{"formula": "hexagonal AlCo", "sg": "No. 187", "case": "Pt on the Co site (Pt_Co), on 1 of 18 sublattice sites", "xc": "PBEsol", "DOS near EF (about ±0.4 eV) [states/eV per atom]": 0.722, "degree of spin polarisation around EF [%]": -15.89, "largest on-site spin moment [Bohr magnetons]": 0.629}
{"formula": "(11-20) trigonal InGaAsSb surface", "sg": "No. 156", "case": "t_film = 4.3 Å", "xc": "PBEsol", "electron affinity (EA) [eV]": 3.74}